PET-OMAD-S (machine-learned potential) gives ZrWO₅ (space group I4mm, no. 107) (under 3 GPa) an average volume per atom of 19.0 A^3/atom.